Simulation summary

1. CuIn in I4/m: r2SCAN-L electronic DOS in a window of about ±0.4 eV centered on the Fermi energy 0.364 states/eV per atom
2. OsRuAl4 in Pmc21: HSE06 hybrid DFT electronic DOS in a window of about ±0.4 eV centered on the Fermi energy 0.305 states/eV per atom
3. CsCl-type LaIn: rev-vdW-DF2 electronic DOS in a window of about ±0.4 eV centered on the Fermi energy 0.785 states/eV per atom
4. TiGaAl in I41/amd, neutral titanium on the gallium site, 24-atom simulation cell: r2SCAN meta-GGA electronic DOS in a window of about ±0.4 eV centered on the Fermi energy 0.485 states/eV per atom
5. Ta6W5Mo in Immm, neutral tantalum vacancy (next to 1 Mo and 7 W), 24-atom simulation cell: optB88-vdW electronic DOS in a window of about ±0.4 eV centered on the Fermi energy 0.831 states/eV per atom
6. MnFe3Co3 in Fmm2: DFT-LDA electronic DOS in a window of about ±0.4 eV centered on the Fermi energy 1.401 states/eV per atom, spin polarization P close to the Fermi level -21.49 %, highest spin moment of any atom 2.402 μB
7. IrRh2Co4 in C2/m: HSE12s electronic DOS in a window of about ±0.4 eV centered on the Fermi energy 0.373 states/eV per atom, spin polarization P close to the Fermi level -35.50 %, highest spin moment of any atom 2.499 μB
8. Sr3LaTaAl3O12 in Amm2, neutral Sr vacancy (site 1 of 2), 40-atom cell: HISS electronic DOS in a window of about ±0.4 eV centered on the Fermi energy 0.346 states/eV per atom